Simulation summary

LDA gives L12 Ni3Fe (under biaxial strain of -4.5% in the (001) plane) a total magnetic moment per atom of 1.16 μ_B/atom. When unstrained Ni3Fe (Cu3Au type, Pm-3m) is measured, the saturation moment per atom is 1.2 μB (ordered, approximate).